DFT results

With r2SCAN meta-GGA, we obtain for Heusler TaNi$_{2}$Al ((001) plane strained biaxially by +1%, remaining dimensions unchanged) a density of states within about 0.2 eV of the Fermi energy of 0.560 states/eV per atom, a mean carrier speed at the Fermi energy of 3.811 10⁵ m/s, a strain energy of 3.519 meV/atom and an avg. in-plane stress (+ = tension) of 4.199 GPa. Calculations on Al1 Cu4 Ni1 (P4/mmm) with r2SCAN+rVV10 yield a density of states within about 0.2 eV of the Fermi energy of 0.409 states/eV per atom. Calculations on Mo4 Ta1 Ti1 (P$\bar{3}$m1) with AM05 yield a density of states within about 0.2 eV of the Fermi energy of 0.754 states/eV per atom. Calculations on WPt2Cu (P4/mmm) (+1.5% biaxial strain in the (100) plane) with rev-vdW-DF2 yield a density of states within about 0.2 eV of the Fermi energy of 0.485 states/eV per atom, a mean carrier speed at the Fermi energy of 5.367 10⁵ m/s, a strain energy of 8.227 meV/atom and an avg. in-plane stress (+ = tension) of 6.114 GPa. Calculations on Sc3Sn (P63/mmc) with PBEsol+SOC yield a density of states within about 0.2 eV of the Fermi energy of 1.815 states/eV per atom. Calculations on In7 Sn2 (P$\bar{3}$1m) ((11$\bar{2}$0) plane strained biaxially by +1.6%, remaining dimensions unchanged) with HSE06 hybrid DFT (remark: doubtful) yield a density of states within about 0.2 eV of the Fermi energy of 0.415 states/eV per atom. With r2SCAN+rVV10, we obtain for Pd2 Si2 Ta1 Ti1 (Amm2) a density of states within about 0.2 eV of the Fermi energy of 0.688 states/eV per atom. Calculations on SrAg2Al (R3m) (on the lattice of SrAg2Zn) with HSE06 hybrid DFT yield a density of states within about 0.2 eV of the Fermi energy of 0.448 states/eV per atom and a mean carrier speed at the Fermi energy of 7.370 10⁵ m/s. Calculations on 1T-VSe2 (P-3m1) (-1.6% biaxial strain in the (0001) plane) with DFT (PBEsol) yield a density of states within about 0.2 eV of the Fermi energy of 0.724 states/eV per atom, a mean carrier speed at the Fermi energy of 3.073 10⁵ m/s, a spin polarization ratio near the Fermi energy of 0.28 % and a maximum site-projected spin moment of 0.325 μB. With r2SCAN+rVV10, we obtain for Ge3 S2 Se1 Te3 (R3) a density of states within about 0.2 eV of the Fermi energy of 0.422 states/eV per atom. With LDA+SOC, we obtain for Ag1 Ga1 Zr1 (P$\bar{6}$m2) a density of states within about 0.2 eV of the Fermi energy of 0.702 states/eV per atom and a mean carrier speed at the Fermi energy of 3.700 10⁵ m/s. With DFT (PBEsol), we obtain for In1 Nb5 (P$\bar{6}$2m) a density of states within about 0.2 eV of the Fermi energy of 1.284 states/eV per atom, a direction-averaged ω$_{p}$ of 3.940 eV, a basal-plane Drude plasma energy ħω_p of 4.052 eV, a c-axis unscreened plasma energy of 3.706 eV, a mean ρ$_{0}$ × λ over crystal directions of 9.842 10⁻¹⁶ Ω m² and a ρ$_{0λ}$ within the basal plane of 10.15 10⁻¹⁶ Ω m². With DFT-LDA, we obtain for TiPtSe4 (P-3m1) a density of states within about 0.2 eV of the Fermi energy of 0.312 states/eV per atom. With LDA (VWN), we obtain for Pb1 Pt1 S3 Te1 (P3m1) a density of states within about 0.2 eV of the Fermi energy of 0.371 states/eV per atom. Calculations on iron monoboride (P$\bar{6}$m2) (under biaxial strain of +2.25% in the (11$\bar{2}$0) plane) with HSE06 hybrid DFT yield a density of states within about 0.2 eV of the Fermi energy of 0.279 states/eV per atom, a mean carrier speed at the Fermi energy of 5.563 10⁵ m/s, a strain energy of 16.90 meV/atom and an avg. in-plane stress (+ = tension) of 14.99 GPa. With HISS, we obtain for Cu3Au-type MnNi$_{3}$ (remark: doubtful: the run may have ended in a false, metastable or unconverged electronic or spin state) a density of states within about 0.2 eV of the Fermi energy of 0.286 states/eV per atom and a spin polarization ratio near the Fermi energy of -25.33 %.